Simulation summary

| crystal | method | remark | spring constant along the As–In axis for each of the 4 nearest In atoms [eV/Å²] |
|---|---|---|---|
| InAs | DFT (r2SCAN) | the host's gap nearly or wholly closes in this functional | 5.2 |